DFT results

We ran HSE06 on AgCs<sub>2</sub>F<sub>6</sub>Ga [R-3m] and found that its theoretical band gap is 4.94 eV. We ran HSEsol on Al<sub>7</sub>Se<sub>10</sub> [R32] and found that its theoretical least direct gap is 2.98 eV, its density is 3.80 g/cm³ and its energy above competing phases is 20 meV/atom. We ran r2SCAN+rVV10 on BrFeO [Pmmn] and found that its density is 4.73 g/cm³ and its cohesive energy is 4.33 eV/atom. When MnTcO3 [R-3] is calculated with r2SCANh, the magnetic moment is 0.40 μB per atom. We ran DD-r2SCANH with spin-orbit coupling on As<sub>7</sub>Rb<sub>3</sub> [Cm] and found that its excess of the least direct gap over the band gap by DD-r2SCANH is 0.09 eV. When LiO<sub>2</sub>Sb [Pc] is calculated with PBE, the density is 3.79 g/cm³ and the cohesive energy is 4.23 eV/atom. When AgF<sub>4</sub>In [C2/c] is calculated with r2SCAN, the formation energy is -2.23 eV per atom. When AlFe<sub>3</sub>Li<sub>4</sub>O<sub>8</sub> [R-3m] is calculated with r2SCAN+U, the density is 4.10 g/cm³. We ran r2SCAN on CsS [P-62m] and found that its magnetic moment is 0.00 μB per atom. When ClINi [I4/m] is calculated with r2SCAN+rVV10, the magnetic moment is 0.00 μB per atom. We ran PBE on B<sub>8</sub>CoV [P2<sub>1</sub>2<sub>1</sub>2] and found that its density is 4.36 g/cm³, its energy above competing phases is 109 meV/atom, its cohesive energy is 6.24 eV/atom and its states at Fermi level is 0.25 per eV per atom. When KLi<sub>2</sub>NbO<sub>4</sub> [I-42m] is calculated with r2SCANh, the formation energy is -2.50 eV per atom.